First-principles data

We ran PBEsol on HSE06 geometries on a molybdenum interstitial (Moᵢ) in monoclinic HfO₂ [P2₁/c] (charge +3, spin 1/2, about C1 symmetry, nucleus: Hf with 7 O at 2.06 to 2.21 Å, 2.89 Å from the atom with the most spin) (remark: hardly checked against measurements for such a metal; the isotropic part lacks core polarization) and found that its isotropic hyperfine coupling constant of ¹⁷⁷Hf is -3.82 MHz and its b(¹⁷⁷Hf) in A∥ = a + 2b is 2.57 MHz.